DFT results

With HSE06 ΔSCF on r²SCAN geometries, we obtain for a Ga atom (neighbours O at 1.84, 1.86 and 1.96 Å; H at 1.57 Å; nearest metal In at 2.76 Å; 1.57 Å from the defect) at interstitial H (charge -1; as H on metal; nearest metals Ga at 1.6 Å, Ga at 2.5 Å, In at 2.7 Å, Ga at 3.2 Å and Ga at 3.8 Å) in amorphous InGaZnO4 of low density (5.24 g/cm³) (remark: not checked against measurements; a learned potential made the glass; usually not the lowest form at this charge; without the cell's charged background, about 0.2 eV higher per unit of positive charge) a Ga 2p core-level binding energy shift relative to the Ga average in the defect-free film of -0.14 eV.